We ran HSE06 on a Si dangling bond (backed by two Si and one O) with B in place of the Si near the interface of Al2O3 on Si(001) (0.6 Å from the bottom Al2O3/Si(001) interface (interface 2), on the Si side) (remark: one site in one model; this method missed its lab check) and found that its isotropic B-11 hyperfine coupling of the atom with the most spin (charge state -1) is 59.3 MHz.